- gaseous Co(CO)⁺, cation of: carbonylcobalt: ωB97M-V//ωB97X-D3(BJ) multiplicity of the electronic ground state 3
- SiF2N(CH3)2 adsorbed on the Co/Si-terminated CoSi2(110) surface: optB88-vdW//rev-vdW-DF2 (remark: the same calculation in rev-vdW-DF2 missed its lab check) formation energy with respect to gaseous CH4, NH3, SiH4, HF and H2 -2.67 eV
- porous low-k organosilicate glass (SiCOH) with two methyl groups per three Si atoms (simulated as Si27C18O45H54), reaction Si-CH3 + H2O → Si-OH + CH4 of one molecule with one Si-CH3 bond, at a typical Si–C linkage of 1.84 Å, target Si bonded to 3 O and 1 C, leaving C to 3 H and 1 Si, with Si–C–X angles of 111°, 111° and 112°: rev-vdW-DF2 on r²SCAN+rVV10 geometries (remark: not checked against measurements; the glass is a bond-switching model) initial-state energy (molecule next to the bond) referenced to the free gas and the bare glass -0.10 eV
- SiH3 adsorbed on F-precovered Mo(110) with 7.1 F atoms per nm², supercell area of 1.12 nm²: rev-vdW-DF2 (remark: the layer rearranges into a higher form than its reference, and a lower one may exist; an adsorbed state may be short-lived) minimum adsorbate–surface Si–Mo distance 2.51 Å, minimum adsorbate–surface H–Mo distance 1.84 Å, maximum Si–H bond distance in the adsorbate 1.75 Å
- substitutional defect Sn_Se in an unsupported InSe sheet one monolayer thick: r²SCAN+rVV10 stable charge state at midgap Fermi level 0.00 e
- amorphous 2:1:1 indium-gallium-zinc oxide, O atom (bonded to 2 In and 1 Ga; 2.68 Å from the defect) at interstitial H (charge -1; as a hydroxyl; nearest metals In at 2.5 Å, Zn at 2.5 Å, In at 2.6 Å, In at 2.6 Å and Zn at 2.7 Å): HSE06 on r²SCAN geometries (remark: such values missed their lab check; a learned potential made the glass; metals trap two of the electrons, and in HSE06 such forms are almost never as stable as charge +1) oxygen-17 quadrupolar coupling C_Q 5.86 MHz
- the gas-phase dissociative electron attachment e⁻ + W(NH2)3 → W(NH2)2 + NH2⁻: PBE0-D3(BJ)//ωB97X-D3(BJ) (remark: not checked against measurements; a ground state's spin is unsure) 0 K thermochemical limit for the reaction 3.54 eV
- Si0.5Ge0.5(100)-(2×1), with one F on each dimer atom, etch step (*Ge)SiF3 + H(g) → *Ge• + SiHF3(g) (H• breaking the last Si-Ge back bond, from the Si side; once the site has reacted with 2 F2), reactant-state bonds at one Si centre: r(Si–F) = 1.56/1.59/1.59 Å, r(Si–Ge) = 2.36 Å, cell area = 1.22 nm²: r²SCAN+rVV10 (remark: this method missed its lab check on barriers; its electronic state is in doubt; no saddle was found; one random arrangement of the alloy; semilocal DFT tends to lower or remove radicals' barriers; the barrier from the intact adsorbed state is unknown) overall barrier including desorption (largest rise from any state to a later one) 0.61 eV
- Si2N2O glass, reaction Si-N + NH3 → Si-NH2 + H-N of one molecule with one Si-N bond, minimum over the sampled bonds of this type: r²SCAN on r²SCAN+rVV10 geometries (remark: barely checked against measurements; a learned potential made the glass; probably about 0.2 eV too low, to judge by coupled cluster on molecules) barrier height ΔE‡ relative to the infinitely separated molecule and glass 0.33 eV
- 3C-SiC (space group F-43m), Co on Si's site: DD-RSH-CAM shortest Co–C bond length, q = -2 2.05 Å, Co displacement from the ideal lattice site, charge state -2 0.00 Å
- dissociative electron capture by gaseous GaF3(C2H4) to give GaF2(C2H4) + F⁻: PBE0-D3(BJ)//ωB97X-D3(BJ) (remark: not checked against measurements) 0 K thermochemical limit for the reaction 1.76 eV
- polar orthorhombic (space group No. 29) ZrO2 with Si on 3.12% of cation sites and uncompensated V_O on 3.12% of the O sublattice, unstressed, one Zr31SiO62 SQS, uniform polarization inversion, polar → tetragonal → reversed polar: LDA (remark: not checked against measurements) ΔE_sw (switching barrier) 33.2 meV per formula unit, energy difference between the reversed and initial states at fixed dopant positions 17.9 meV per formula unit, switched charge density along c divided by two (P_s) 53.2 μC/cm2